Calculated properties

Sr2SnTiO6 (strontium tin titanium oxide) [Fm-3m], uniaxial strain ∥ [110]: +2.4%, transverse dimensions constant
functional: PBEsol
mean distance to the closest neighbouring atom: 2.136 Å
minimum distance from Ti to its nearest neighbors: 1.943 Å
first-shell Ti bond distance (max.): 1.968 Å

GdPd2P2 [I4/mmm], on the lattice of CaPd2P2
functional: PBE
mean distance to the closest neighbouring atom: 2.503 Å
⟨d⟩ from the Gd site to its 16 NNs: 3.179 Å